Calculated properties

Compound; Space group; System; Functional; Fermi-level DOS normalized per conductor atom [states/(eV atom)]
molybdenum phosphide; P-6m2, No. 187; free-standing 1.75 nm thick (0001) film, 11 atomic layers, Mo-terminated on both sides, ordered H adlayer of 5.5 atoms/nm² on the top surface; PBEsol on rescaled r2SCAN geometries; 0.566